formula	symmetry	method	result
VTi3S4Te4	P3m1	rVV10	electronic density of states near the Fermi level (within about 0.4 eV) 0.629 states/eV per atom; degree of spin polarisation around E_F 7.25 %; largest atomic spin magnetic moment 0.912 μ_B
ZrSi5Ge6	P3m1	DFT-r2SCAN	electronic density of states near the Fermi level (within about 0.4 eV) 0.202 states/eV per atom
Ti2SeS	P-3m1	DFT-PBEsol	electronic density of states near the Fermi level (within about 0.4 eV) 0.600 states/eV per atom
Mg4Ag4Bi3Sb	I4mm	WC	electronic density of states near the Fermi level (within about 0.4 eV) 0.219 states/eV per atom